DFT results

- InGaZnO4 with an amorphous structure, O atom (neighbours Ga at 1.91 Å (which has 5 O), In at 2.11 Å (5 O), In at 2.15 Å (6 O); 2.41 Å from the defect) at an O vacancy (charge 0; the missing O was bonded to 1 In and 3 Ga; nearest metals Ga at 1.8 Å, Ga at 2.3 Å, Ga at 2.3 Å, In at 2.4 Å and Ga at 3.6 Å), 1 eV smearing, energy calibration from the experimental ZnO peak position: r2SCAN with a full core hole (remark: such values missed their lab check; a learned potential made the glass; it may ionize in a larger cell) rising-edge energy at 0.25 Mb in the O K-edge absorption spectrum 531.47 eV, O K-edge XAS centroid (528–548 eV) 538.41 eV, energy of the 1st of 5 peaks in the oxygen K-edge X-ray absorption spectrum 533.2 eV, hν at the 2nd of 5 O K-edge absorption maxima 535.9 eV, O K-edge absorption peak energy (3rd of 5 peaks) 538.5 eV, O K-edge XAS peak position (4th of 5 peaks) 540.8 eV